Calculated properties

compound; symmetry; system; observed; functional; remark; result
trigonal Ra2MgF6; P-3m1; -; -; r2SCAN; without LO-TO splitting; top optical phonon 437 cm⁻¹
tetragonal Li10Sc3TeI17; I-4c2; -; -; r2SCAN; -; volume 31.7 Å³ per atom
rhombohedral potassium iodate; R3; -; KIO3 (triclinic, P1): density = 3.89 g/cm³; r2SCAN; -; "density 4.00 g/cm³; energy above competing phases -95 meV/atom; cohesive energy 3.12 eV/atom"
tetragonal HfTiOs2; P4/mmm; -; -; r2SCAN; -; "density 15.89 g/cm³; energy above competing phases 32 meV/atom; cohesive energy 7.58 eV/atom; states at Fermi level 0.14 per eV per atom"
tetragonal CaIrGeSi2; I4mm; -; -; r2SCAN; -; energy of formation -0.63 eV per atom
rhombohedral PtSn3S2; R32; -; -; r2SCAN; -; energy of formation -0.26 eV per atom
MgCoGa; P4/nmm; -; -; r2SCAN; -; "density 5.38 g/cm³; cohesive energy 3.20 eV/atom; states at Fermi level 0.321 per eV per atom"
orthorhombic TlSeCN; Pbcm; -; -; r2SCAN; -; electronic permittivity 4.95
hexagonal NaBaBi; P63/mmc; -; -; r2SCAN+rVV10; -; energy of formation -0.86 eV per atom
hexagonal RbBa(CO3)F; P-6m2; -; -; r2SCAN; -; net moment 0.00 μB per atom
monoclinic KSb; P21/c; -; band gap = 0.9 eV; HSE06; -; calculated band gap 1.23 eV
orthorhombic LiGe2N3; Cmc21; -; -; r2SCAN; -; "hole mass in the heaviest direction 6.05 mₑ; holes' distance to the next band at their edge 0.06 eV; electrons' least distance to the next band, among the states near their edge 1.86 eV; holes' least distance to the next band, among the states near their edge 0.00 eV"
SnBiPo; P4/nmm; wavelength: 250, thickness: 10; -; r2SCAN; -; "least plasma energy over polarisations 5.15 eV; ratio of the second-greatest to the greatest of the three principal plasma energies 0.58; reflectance at 250 nm 57 %; plasmonic quality −ε1/ε2 at 250 nm 1.53; lightness L* 94; redness a* 0.00"
tetragonal barium cyanamide; -; carriers: electrons; -; PBEsol, with HSE06's band energies; -; "electron mobility from full matrix elements, along the best axis 37 cm²/(V s); electron mobility in the basal plane, where the crystal is tetragonal, trigonal or hexagonal 18 cm²/(V s); electron mobility along c, where the crystal is tetragonal, trigonal or hexagonal 37 cm²/(V s); weighted electron mobility, the mobility times the density-of-states mass to the power 3/2 18 cm²/(V s); momentum relaxation time of electrons 9 fs; acoustic phonons' share of the electrons' resistance, to the nearest 5% 5 %"
rhombohedral Hg2SiF6; R3m; -; -; G₀W₀@r2SCAN (with r2SCAN's spin-orbit coupling added); -; "calculated least direct gap by G0W0 with spin-orbit coupling 4.66 eV; calculated excess of the least direct gap over the band gap by G0W0 with spin-orbit coupling 0.36 eV"
orthorhombic magnesium selenate; Cmmm; -; -; r2SCAN; -; net moment 0.00 μB per atom